Calculated properties

| Formula | Space group | Method | Result |
|---|---|---|---|
| orthorhombic Ti6Mn5Rh | Immm, No. 71 | r²SCAN with spin–orbit coupling | Rh orbital magnetic moment (spin quantization axis along a) 0.013 μ_B |
| tetragonal Y2Ru3PtSi4 | P-4m2, No. 115 | r2SCAN meta-GGA | electric field gradient V_zz at Pt 0.85 ×10²¹ V/m²; Pt quadrupolar asymmetry parameter η_Q 0.00 |